Simulation summary

Formula	System	Theory	Result
the reactant complex of the gas-phase protolysis CoCl2 + CH3CH(CH3)OH → Co(CH3CH(CH3)O)Cl + HCl	quartet	ωB97X-D3(BJ)	separation of the hydrogen and chlorine atoms between which the reaction forms a bond 2.91 angstrom; Mayer bond order of the H–Cl bond formed in the reaction 0.03
WO2(NH2)Cl + NH3 → WO2(NH2)2 + HCl protolysis transition state in the gas phase	singlet PES	ωB97X-D3(BJ)	H···Cl separation in the nascent bond 1.45 angstrom; Mayer bond order (MBO) of the H–Cl bond being formed 0.66
saddle point of the gas-phase SnCl4 + (CH3)2NNH2 → Sn(CH3N(CH3)NH)Cl3 + HCl protolysis step	singlet PES	ωB97X-D3(BJ)	H···Cl separation in the nascent bond 1.47 angstrom; Mayer bond order (MBO) of the H–Cl bond being formed 0.66
pre-reaction complex of the gas-phase protolysis Zr(OH)2Cl2 + H2O → Zr(OH)3Cl + HCl	in the singlet electronic state	ωB97X-D3(BJ)	separation of the hydrogen and chlorine atoms between which the reaction forms a bond 2.62 angstrom; Mayer bond order of the H–Cl bond formed in the reaction 0.02
the reactant complex of the gas-phase protolysis W(CH3O)3Cl2 + CH3OH → W(CH3O)4Cl + HCl	doublet	ωB97X-D3(BJ)	separation of the hydrogen and chlorine atoms between which the reaction forms a bond 2.51 angstrom; Mayer bond order of the H–Cl bond formed in the reaction 0.04
pre-reaction complex of the gas-phase protolysis Al(CH3)2Cl + CH3C(O)OH → Al(CH3C(O)O)(CH3)2 + HCl	in the singlet electronic state	ωB97X-D3(BJ)	separation of the hydrogen and chlorine atoms between which the reaction forms a bond 1.99 angstrom; Mayer bond order of the H–Cl bond formed in the reaction 0.20
VOCl3 + CH3OH → VO(CH3O)Cl2 + HCl protolysis transition state in the gas phase	singlet PES	ωB97X-D3(BJ)	H···Cl separation in the nascent bond 1.43 angstrom; Mayer bond order (MBO) of the H–Cl bond being formed 0.66
the gas-phase protolysis WHCl4 + H2 → WH2Cl3 + HCl	-	ωB97X-D3(BJ)	H-Cl distance (new bond, second product) 1.28 angstrom; Mayer bond index for the H-Cl bond formed in the second product 0.99
the reactant complex of the gas-phase protolysis Ti(CH3)Cl3 + (CH3)3CNH2 → Ti((CH3)3CNH)(CH3)Cl2 + HCl	singlet	ωB97X-D3(BJ)	separation of the hydrogen and chlorine atoms between which the reaction forms a bond 2.57 angstrom; Mayer bond order of the H–Cl bond formed in the reaction 0.02
WCl5 + SiH3OH → W(OSiH3)Cl4 + HCl transition state (gas phase)	doublet path; second reactant: a molecular model of a lone silanol, in its smallest model; surface modeled: silica	ωB97X-D3(BJ)	H···Cl separation in the nascent bond 1.48 angstrom; Mayer bond order (MBO) of the H–Cl bond being formed 0.61
the reactant complex of the gas-phase protolysis Sn(NH2)3Cl + NH3 → Sn(NH2)4 + HCl	singlet	ωB97X-D3(BJ)	separation of the hydrogen and chlorine atoms between which the reaction forms a bond 2.86 angstrom; Mayer bond order of the H–Cl bond formed in the reaction 0.00
YCl3···SiH2Cl2 precursor complex on the gas-phase silylation pathway to Y(SiHCl2)Cl2 + HCl	in the singlet electronic state	ωB97X-D3(BJ)	separation of the hydrogen and chlorine atoms between which the reaction forms a bond 3.12 angstrom; Mayer bond order of the H–Cl bond formed in the reaction 0.00